Computed values

* In5Ga2N3As4 [No. 160]: PET-OMAD-S (machine-learned potential) formation energy 0.07 eV per atom